VN [P$\bar{6}$m2], Al in solid solution, chemical-potential range limited by precipitation of the pure elements or by vacancies forming spontaneously, without other compounds as competing phases | PBEsol on r2SCAN geometries (remark: the same calculation in r2SCAN missed its lab check; a structure wasn't relaxed in its final electronic state; this route is in doubt) | equilibrium activation energy Q for diffusion via V vacancies in the V-rich limit, measured from its lowest-energy site: 7.01 eV | equilibrium E$_{a}$ for N-vacancy-assisted diffusion from the ground-state site, V-rich: 7.86 eV | equilibrium E$_{a}$ for V-vacancy-assisted diffusion from the ground-state site, N-rich: 4.25 eV | Q (V_N mechanism, equilibrium, N-rich, from the most stable site): 16.13 eV